formula & symmetry & functional & remark & top zone-centre optical mode [1/cm] \\
\hline
Ga2IrRuSr & I-4m2 & PET-OMat-S (machine-learned potential) & without LO-TO splitting & 240 \\